formula & symmetry & theory & cell volume per atom [A^3/atom] \\
\hline
LiZrAsO₅ & C2/c & r2SCAN+rVV10 & 13 \\
Si₄GeSn₃ & Cmm2 & HSE06 & 25 \\
ScTeH & P6̄m2 & r2SCAN & 17 \\
ZnSi₃ & P6̄m2 & r2SCAN & 14 \\